DFT results

| compound | space group | system | method | remark | result |
|---|---|---|---|---|---|
| BN | F-43m | C–Mg complex (C_N–Mg_B), charge +1, spin 1/2, about C1 symmetry, nucleus: N with 3 B at 1.52 to 1.53 Å and 1 Mg at 1.93 Å, with the most spin | DD-PBE0 on HSE06 geometries | probably depends on the cell's size | a_iso(¹⁴N) 14.8 MHz; dipolar hyperfine coupling T of ¹⁴N (A∥ = A_iso + 2T) 21.0 MHz; ¹⁴N nuclear quadrupole coupling constant 0.74 MHz; site spin magnetisation (Voronoi-cell integration) 0.369 electrons |
| aluminum nitride (AlN) | - | Cr substitutional on Al, charge +2, spin 1/2, about Cs symmetry, nucleus: N with 1 Cr at 1.80 Å and 3 Al at 1.97 to 1.99 Å, 1.8 Å from the atom with the most spin, mean of 2 alike | r²SCAN on HSE06 geometries | in a test radical the isotropic part was over 25% off the all-electron value | a_iso(¹⁴N) -3.33 MHz; dipolar hyperfine coupling T of ¹⁴N (A∥ = A_iso + 2T) 2.42 MHz |
| gallium nitride (GaN) | - | In–Zn complex (In_Ga–Zn_Ga), charge 0, spin 1/2, about Cs symmetry, nucleus: N with 2 Ga at 1.91 Å, 1 Zn at 1.98 Å and 1 In at 2.12 Å, 3.16 Å from the atom with the most spin | r²SCAN on HSE06 geometries | in a test radical the isotropic part was over 25% off the all-electron value | a_iso(¹⁴N) 9.71 MHz; dipolar hyperfine coupling T of ¹⁴N (A∥ = A_iso + 2T) 6.39 MHz |